{"formula": "triclinic C8H5FN4", "sg": "P-1", "case": "at 3 GPa", "xc": "HSE06+D3(BJ)", "calculated direct band gap [eV]": 3.818}
{"formula": "rhombohedral ordered LaAl0.5Ga0.5O3", "sg": "R-3", "xc": "HSE12s", "calculated direct band gap [eV]": 6.126, "optical transition energy (median) [eV]": 10.81}
{"formula": "triclinic C16H24Cl2N2O4", "sg": "P-1", "case": "+2% biaxial strain in the (001) plane", "xc": "HISS", "calculated direct band gap [eV]": 2.961}
{"formula": "monoclinic Rb2SrSn2S4", "sg": "C2/m", "case": "+2% biaxial strain in the (001) plane, other dimensions held", "xc": "HSE06", "calculated direct band gap [eV]": 1.526, "E_strain [meV atom⁻¹]": 3.966, "mean in-plane stress σ∥ (positive = tensile) [GPa]": 1.025}